Computed values

- Pt8Ge in I4/mmm: DFT-r2SCAN D_calc 19.82 g/cm^3, signed distance to the hull of all other phases (positive above) 52 meV/atom, cohesive energy of the solid 5.57 eV atom⁻¹, DOS(EF) 1.11 per eV per atom
- monticellite (CaMgSiO4): DFT-r2SCAN D_calc 3.07 g/cm^3, signed distance to the hull of all other phases (positive above) -14 meV/atom, cohesive energy of the solid 6.04 eV atom⁻¹ [observed: density 3.116 g/cm³ (monticellite (olivine), single crystal, 298 K)]
- SrPdF4 in I4/mcm, No. 140: DFT-r2SCAN D_calc 4.95 g/cm^3, signed distance to the hull of all other phases (positive above) -5 meV/atom, cohesive energy of the solid 4.39 eV atom⁻¹ [observed: density 5 g/cm³ (KBrF4 type, X-ray)]
- TlFe(CO3)(SeO3) in R3, No. 146: r²SCAN+U+rVV10 D_calc 5.00 g/cm^3, signed distance to the hull of all other phases (positive above) 42 meV/atom